Simulation summary

- scandium gallium aluminum oxide (Sc2GaAlO6) (R3), Hf-for-Sc substitution (site 1 of 2), 1 in 8: PBEsol (remark: doubtful: the moment doesn't fit the electron count, so bands are partly filled on this k-mesh) computed largest eigenvalue gap in the neighborhood of the Fermi level 4.031 eV, computed HOMO-LUMO gap 0.000 eV
- GaAl7N6P2 (P1), neutral Al interstitial, 32-atom cell: r²SCAN computed largest eigenvalue gap in the neighborhood of the Fermi level 0.479 eV, computed HOMO-LUMO gap 0.000 eV
- GeSb2Se2Te2 (R3m): HSE06@PBE computed largest eigenvalue gap in the neighborhood of the Fermi level 0.669 eV, computed HOMO-LUMO gap 0.669 eV
- lithium aluminum cobalt selenide (LiAlCo4Se8) (F-43m), neutral vacant Se site (next to 1 Al and 3 Co), 28-atom cell: HSE06 computed largest eigenvalue gap in the neighborhood of the Fermi level 0.887 eV, computed HOMO-LUMO gap 0.887 eV
- cesium tin(IV) iodide (Cs2SnI6) (Fm-3m): PBEsol computed largest eigenvalue gap in the neighborhood of the Fermi level 1.915 eV, computed HOMO-LUMO gap 0.000 eV
- CdPbSeTe (R3m), under +3% of biaxial strain in the (0001) plane (on the ordered crystal's own axes): mBJ computed largest eigenvalue gap in the neighborhood of the Fermi level 0.653 eV, computed HOMO-LUMO gap 0.653 eV
- yttrium scandium indium nitride (Y3Sc4InN8) (Pm): PBE computed largest eigenvalue gap in the neighborhood of the Fermi level 0.515 eV, computed HOMO-LUMO gap 0.515 eV
- calcium bismuth oxide (CaBi2O4) (Imma), Ge-for-Bi substitution (4-fold site), 1 in 8: PBE computed largest eigenvalue gap in the neighborhood of the Fermi level 1.743 eV, computed HOMO-LUMO gap 0.000 eV
- SiGeO4 (Cmmm), neutral vacant O site (next to 2 Ge and 1 Si), 24-atom cell: HSE06@PBE computed largest eigenvalue gap in the neighborhood of the Fermi level 3.013 eV, computed HOMO-LUMO gap 3.013 eV
- wurtzite gallium nitride (P6_3mc): HSE06@PBE computed largest eigenvalue gap in the neighborhood of the Fermi level 2.926 eV, computed HOMO-LUMO gap 2.926 eV; vs expt.: band gap 3.44 eV (direct)
- zinc-blende InAs (F-43m): HSE03 computed largest eigenvalue gap in the neighborhood of the Fermi level 0.288 eV, computed HOMO-LUMO gap 0.288 eV; vs expt.: band gap 0.35 eV (300 K)
- Mg5ZnO6 (C2/m), Cu substituting for Mg (site 2 of 3), 10% Cu: HSE06 (remark: doubtful) computed largest eigenvalue gap in the neighborhood of the Fermi level 2.958 eV
- ZnMgSiO4 (I2_12_12_1), neutral vacant Si site, 28-atom cell: PBE0@PBE (remark: doubtful) computed largest eigenvalue gap in the neighborhood of the Fermi level 2.751 eV
- SnGeO4 (Pc): HSE06@PBE computed largest eigenvalue gap in the neighborhood of the Fermi level 4.361 eV, computed HOMO-LUMO gap 4.361 eV
- silver bifluoride (AgHF2) (R-3m): HSE06 computed largest eigenvalue gap in the neighborhood of the Fermi level 3.729 eV, computed HOMO-LUMO gap 3.729 eV
- silicon carbide (SiC) (P6_3mc), neutral antisite Si on the C sublattice (site 1 of 2), under +3.6% of biaxial strain in the (0001) plane, 32-atom cell: PBE0 computed largest eigenvalue gap in the neighborhood of the Fermi level 2.456 eV, computed HOMO-LUMO gap 2.456 eV; vs expt.: undoped SiC (4H, P63mc): band gap 3.3 eV